Crystal & Symmetry & Case & Method & Remark & Result \\
\hline
MoC & P-6m2 & Ga migration by the interstitial mechanism & DFT (r2SCAN) & not checked against measurements & migration energy in the (001) plane 1.50 eV; E_m (3D), upper bound 4.49 eV; solution energy at the highest saddle point, relative to bulk Ga 8.49 eV \\
WC (tungsten carbide) & P-6m2 & vacancy-mediated migration of Zn, substituting for C, as a complex with a vacant C site & optB86b-vdW on r²SCAN geometries & not checked against measurements; activation energies built on it missed their lab check & migration energy in the (001) plane 2.86 eV; E_m (3D), upper bound 5.69 eV; highest saddle-point energy for solute jumps, relative to the most stable solute–vacancy pair 1.19 eV \\